Computed values

Formula, Case, Functional, Remark, Change on doping in the vacuum-level step (polarization's positive face minus polarization's negative face) [eV]
Pca2_1 ZrO2 (001) slab in vacuum (6 cation layers), "polar axis along c, 1×2 supercell (53 Å²) with 2 OH⁻ adsorbed on the positive surface and 2 H⁺ on the negative surface, 1 Zn substituting for Zr and 1 oxygen vacancy, dopants in the outermost cation layer of the negative polar surface", PBEsol on r2SCAN+rVV10 geometries, not checked against measurements; sensitive to the arrangement of H, -0.88